First-principles data

1. Ba1 Cu1 Sr2(11$\bar{2}$0) slab in R$\bar{3}$m, No. 166, 4.3 Å film: MS1 density of electronic states g(E) within roughly 0.2 eV on either side of the Fermi level 1.476 states/eV per atom
2. As1 Ce1 O1 Ru1 in P4/nmm, No. 129: MS-B86bl density of electronic states g(E) within roughly 0.2 eV on either side of the Fermi level 0.768 states/eV per atom, spin polarization P close to the Fermi level 68.27 %, maximum local spin moment 0.610 μB
3. As1 S1 Zr1(100) slab in Immm, No. 71, 5.4 Å film: HSE06 (remark: doubtful) density of electronic states g(E) within roughly 0.2 eV on either side of the Fermi level 0.278 states/eV per atom
4. Ca1 Y3, thin (0001)-oriented layer, about 11 Å thick ({0001} on the underlying hexagonal axes): SG4 density of electronic states g(E) within roughly 0.2 eV on either side of the Fermi level 2.614 states/eV per atom
5. Mo2RuCu in P4mm, (110) surface, 6.7 Å film: r2SCAN density of electronic states g(E) within roughly 0.2 eV on either side of the Fermi level 1.077 states/eV per atom
6. Co1 Ni1 Zr2 in P2$_1$/m, No. 11: r2SCAN density of electronic states g(E) within roughly 0.2 eV on either side of the Fermi level 0.814 states/eV per atom
7. Pt7 Si2 Zn1 in I4/mmm, No. 139: LDA density of electronic states g(E) within roughly 0.2 eV on either side of the Fermi level 0.412 states/eV per atom
8. N2 Ta1 Y1 in R$\bar{3}$m, No. 166: PBEsol density of electronic states g(E) within roughly 0.2 eV on either side of the Fermi level 0.332 states/eV per atom, average electron speed at the Fermi level 6.494 10⁵ m/s, modulus of rigidity (Hill average) 151.0 GPa, VRH-averaged elastic modulus E 378.9 GPa, elastic modulus C$_{11}$ 440.4 GPa, elastic modulus C$_{12}$ 142.1 GPa